First-principles data

| compound | space group | lab value | method | refractive index n | optical birefringence |
|---|---|---|---|---|---|
| Pb2CaF6 | Immm, orthorhombic | - | PBEsol, of the electrons alone, at long wavelengths | 1.754 | 0.013 |
| Na4B2O5 | C2/c, monoclinic | - | r2SCAN, of the electrons alone, at long wavelengths | 1.534 | 0.053 |
| sodium orthogermanate | P-1, triclinic | - | r2SCAN, of the electrons alone, at long wavelengths | 1.600 | 0.009 |
| monoclinic scandium oxyfluoride | - | - | r2SCAN, of the electrons alone, at long wavelengths | 1.873 | 0.181 |
| Li4BN2Cl | P4/mmm | - | r2SCAN, of the electrons alone, at long wavelengths | 1.684 | 0.146 |
| TaSbO4 | P21/c, monoclinic | TaSbO4 (stibiotantalite, Pna21): refractive index 2.45 (at 589 nm, greatest principal value), size of the birefringence 0.08 (single crystal, at 589 nm) | r2SCAN, of the electrons alone, at long wavelengths | 2.176 | 0.154 |
| PbYO2Cl | I4mm | - | r2SCAN, of the electrons alone, at long wavelengths | 2.065 | 0.100 |
| ZnBaB2O5 | C2, monoclinic | - | r2SCAN, of the electrons alone, at long wavelengths | 1.696 | 0.120 |
| AlRbSi2Te6 | P1, triclinic | - | r2SCAN, of the electrons alone | 2.642 | 0.063 |
| NdNbO4 | P21/c | - | r2SCAN, of the electrons alone, at long wavelengths | 2.207 | 0.079 |
| MgCdZnP2 | P3m1 | - | r2SCAN, of the electrons alone, at long wavelengths | 3.205 | 0.175 |
| Si2O(PO4)2 | I4/m | - | r2SCAN, of the electrons alone, at long wavelengths | 1.489 | 0.076 |